HSE06 predicts that MoO3 [Cmcm] has a theoretical E_gap of 2.68 eV. In the lab, MoO3 (Pnma) shows a band gap of 2.9 eV (direct).